formula & space group & theory & magnitude of the RPA total-energy difference relative to the rocksalt (B1) phase [meV/atom] \\
\hline
wurtzite GaP & P63mc & derived from the RPA on a second structure type (on r²SCAN's orbitals) & 484 \\
zinc-blende GaBi & F$\bar{4}$3m, #216 & derived from the RPA on a second structure type (on r²SCAN's orbitals) & 120 \\
wurtzite LaN & P63mc & derived from the RPA on a second structure type (on r²SCAN's orbitals) & 58 \\
wurtzite LiBr & P63mc & derived from the RPA on a second structure type (on r²SCAN's orbitals) & 4 \\